Simulation summary

Calculations on Mn4Al3 [I4/mmm] with r²SCAN yield a wavenumber of the lowest-lying optical phonon at the Brillouin zone centre (negative if imaginary) of 150.7 1/cm.
With PBEsol, we obtain for Y2SiSe [R-3m] a wavenumber of the lowest-lying optical phonon at the Brillouin zone centre (negative if imaginary) of 135.6 1/cm.
Calculations on V6Fe7 [R-3m] with PBEsol (remark: doubtful) yield a wavenumber of the lowest-lying optical phonon at the Brillouin zone centre (negative if imaginary) of 118.1 1/cm.
With PET-MAD-S 1.6 (machine-learned potential), we obtain for Ta3Ga2N [P4_132] a wavenumber of the lowest-lying optical phonon at the Brillouin zone centre (negative if imaginary) of 105.3 1/cm.
Calculations on CaGa2Sn [Pnma] with PBEsol yield a wavenumber of the lowest-lying optical phonon at the Brillouin zone centre (negative if imaginary) of 37.11 1/cm.
Calculations on TaRuSi [P21/m] with PBEsol yield a wavenumber of the lowest-lying optical phonon at the Brillouin zone centre (negative if imaginary) of 78.37 1/cm.
With PBEsol, we obtain for Ti4TaAl5 [P2/m] a wavenumber of the lowest-lying optical phonon at the Brillouin zone centre (negative if imaginary) of 88.57 1/cm.
Calculations on SrAgCu2Sb2 [P-3m1] with PBEsol yield a wavenumber of the lowest-lying optical phonon at the Brillouin zone centre (negative if imaginary) of 67.51 1/cm.
With PBEsol, we obtain for NbVFe2 [P4/mmm] a wavenumber of the lowest-lying optical phonon at the Brillouin zone centre (negative if imaginary) of 145.1 1/cm.
With PBEsol, we obtain for Mg3SeTe2 [Cc] a wavenumber of the lowest-lying optical phonon at the Brillouin zone centre (negative if imaginary) of 39.62 1/cm.
With SevenNet-l3i5 (machine-learned potential), we obtain for FeCo3Ge [Cmcm] a wavenumber of the lowest-lying optical phonon at the Brillouin zone centre (negative if imaginary) of 62.15 1/cm.
Calculations on Zr2Ge [I4/mmm] with PET-OMat-S (machine-learned potential) yield a wavenumber of the lowest-lying optical phonon at the Brillouin zone centre (negative if imaginary) of 105.1 1/cm.
Calculations on W3Si4 [I4/mmm] with PBEsol yield a wavenumber of the lowest-lying optical phonon at the Brillouin zone centre (negative if imaginary) of 128.0 1/cm.
Calculations on MgZrSb [P4/nmm] with PBEsol yield a wavenumber of the lowest-lying optical phonon at the Brillouin zone centre (negative if imaginary) of 92.53 1/cm.
Calculations on ordered NiGe0.5Si0.5 [Pmc2_1] with MACE-MPA-0 (machine-learned potential) yield a wavenumber of the lowest-lying optical phonon at the Brillouin zone centre (negative if imaginary) of 121.4 1/cm.
Calculations on VHf3NbC5 [Imm2] with PBEsol yield a wavenumber of the lowest-lying optical phonon at the Brillouin zone centre (negative if imaginary) of 81.58 1/cm.